DFT results

bare Ru(0001), reaction [C6H17N2Si]* + Ru(dmbd)(CO)3 → [C6H17N2Si]Ru(dmbd)(CO)2* + CO (Ru(dmbd)(CO)3 = tricarbonyl(2,3-dimethylbutadiene)ruthenium) at a full inhibitor layer of bis(dimethylamino)dimethylsilane (bound by SiMe2(NMe2)2 → SiC6H17N2* + ½ H2; 1.9 per nm²), 1.57 nm² cell, gas at 10 Pa by transition-state theory on rev-vdW-DF2//r2SCAN+rVV10 (remark: not checked against measurements; an unconfirmed saddle; with estimated vibrations) → log10(net TOF / s⁻¹) at 150 °C, without competing reactions -17.2, log10(net TOF / s⁻¹) at 250 °C, without competing reactions -14.5, log10(net TOF / s⁻¹) at 350 °C, without competing reactions -12.6
methyl-terminated amorphous SiO2 with residual OH (2.8 Si-CH3 and 1.4 OH per nm²), a model of SiOCH, reaction HexSH → C6H13S* + H* (by S-H scission, opening one of the surface's Si-O bonds; HexSH = hexanethiol), 1.45 nm² supercell, gas pressure 10 Pa by transition-state theory on ωB97M-V//r2SCAN+rVV10 (remark: r2SCAN+rVV10 missed its lab check on sticking probabilities; one patch of a glass that a learned potential made; the product can fall back, so it assumes a further step that takes 1 s; the slab may have a lower form; with estimated vibrations) → log10(net TOF / s⁻¹) at 150 °C, without competing reactions -26.3, log10(net TOF / s⁻¹) at 250 °C, without competing reactions -24.1, log10(net TOF / s⁻¹) at 350 °C, without competing reactions -22.6, log10(net TOF / s⁻¹) at 450 °C, without competing reactions -21.5